First-principles data

| Formula | Case | Method | Remark | per-atom dissociation energy of the supported cluster into isolated adatoms [eV] | Energy to remove one atom from the cluster as an isolated adatom [eV] |
|---|---|---|---|---|---|
| Au_2 cluster on TiN(111) with O at 100% of the next-layer N sites | lowest form found, unreacted with the surface | RPBE | the same calculation in r2SCAN+rVV10 missed its lab check; rests on an intact structure that is metastable against reacting with the surface; an idealized termination | 1.12 | 2.25 |